Computed values

HSE06 predicts that orthorhombic V2Al3Zn3 (space group No. 21) (remark: doubtful: the cell and its end members may not have kept one structure) has a ΔE_mix vs. I4/mmm VAl3 and I4/mmm VZn3 of 22.63 meV atom⁻¹.